* ZrTc2 (P63/mmc), (0001) surface: DFT (PBEsol) E_surf 2.77 J/m²
* tetragonal Tl2ZnSnTe4 (I-42m): r2SCAN+rVV10 G-modulus 16 GPa, Young's modulus of elasticity 41 GPa
* monoclinic YTa3N6 (P2_1/m), C in an interstitial position (C_i): a hydrogen-like model (on r2SCAN's band mass) (remark: a hydrogen-like estimate) donor level below the CBM 0.00 eV
* orthorhombic scandium(III) selenide (Fddd), Br in an interstitial position (Br_i): the study of a defect (r2SCAN, against HSE06's band edges) defect formation energy for a midgap Fermi level, minimized over the allowed atomic chemical potentials 2.57 eV, ΔE_f of the interstitial (E_F at mid-gap, μ of the pure element) 1.49 eV
* orthorhombic ThTa2O7 (Imma): G0W0 with the Bethe-Salpeter equation (from r2SCAN) energy of the lowest-lying direct excitonic state at the G₀W₀+BSE level 4.78 eV, theoretical binding energy of the exciton associated with the optical gap 0.70 eV
* rhombohedral CdAlSbS (R3m): DD-RSH-CAM with spin-orbit coupling theoretical energy band gap 1.04 eV
* Ba2Sr(BO3)2 (C2/m): DFT (r2SCAN) volume per atom 14.7 Å³ per atom
* GdV2O4 (Pnma): hybrid DFT (HSE06) maximum local moment m_max 6.85 μB, saturation magnetic polarisation J_s 0.00 T, energy by which FM order is favored over the best competing order -51 meV per magnetic atom
* tetragonal La2SbN(001) surface (P4/nmm): the study of adsorption in HSE06 (starting from r2SCAN's structures) adsorption energy E_ads of CO calculated with the HSE06 hybrid functional -0.18 eV
* pyrite-type osmium disulfide(210) surface (Pa-3): r2SCAN+rVV10 E_surf 2.10 J/m²
* tetragonal ordered Al2CSe0.5S0.5 (I-4): the study of doping limits (r2SCAN, against HSE06's band edges) E_C − E_F at the n-type doping limit -0.85 eV, p-type doping limit relative to the valence band maximum 1.14 eV, larger of the n-type and p-type doping limits 1.14 eV
* corundum-type Mg4Ta2O9, face: (0 0 1), atoms: as cut: a search for surface states (r2SCAN) theoretical surface band gap 1.61 eV
* orthorhombic In3CrF6 (Pmn2_1): r2SCAN+U crystallographic density D_x 4.63 g/cm3, decomposition energy (negative if stable) 21 meV per atom
* tetragonal PbMgCdO4 (P4_122): DFT (r2SCAN) ΔE_f -1.66 eV/atom
* delafossite YCuO2 (R-3m): DFT (r2SCAN) crystallographic density D_x 5.00 g/cm3, decomposition energy (negative if stable) 21 meV per atom, atomisation energy per atom 6.00 eV/atom
* orthorhombic ThNbGe2(101) surface (Pnma): r2SCAN+rVV10 work function φ 3.55 eV
* orthorhombic Mg2Rh3Al (Cmmm): DFT (r2SCAN) K_0 152 GPa
* beta-germanium diselenide, neutral Se vacancy defect (Vac_Se), Se-rich: r2SCAN+rVV10 defect formation enthalpy ΔH_f 1.26 eV
* cubic CaY16Zn7S32 (P-43m): r2SCANh crystallographic density D_x 3.64 g/cm3, decomposition energy (negative if stable) 58 meV per atom
* monoclinic Cu2CdSnTe3S (Cm): r2SCAN+rVV10 crystallographic density D_x 5.88 g/cm3, decomposition energy (negative if stable) 32 meV per atom, atomisation energy per atom 3.25 eV/atom
* monoclinic Na2SnSe3(100) surface (P2_1/c): r2SCAN+rVV10 E_surf 0.25 J/m²
* Zr2CdAl (P4/mmm): DFT (r2SCAN) G-modulus 39 GPa, Young's modulus of elasticity 103 GPa
* Nb6Fe7 mu phase: DFT (r2SCAN) G-modulus 91 GPa, Young's modulus of elasticity 232 GPa
* trigonal Bi2Mg4O9 (P-3c1), start: r²SCAN: GW (G0W0 from r2SCAN) theoretical energy band gap 3.58 eV